Simulation summary

Formula	Symmetry	System	Functional	Remark	Electron effective mass [m_e]
Zn6SeTe5	P3m1	uniaxial strain ε = +2% along [1-100]	GGA-PBEsol	-	0.11
Sn2AlTaO6	P4/mmm	-	mBJ	doubtful	0.52
SnSi7Ge8	Cm	-	DFT-LDA	doubtful	0.28
NaNbO3	R3c	-	GGA-PBE	-	1.04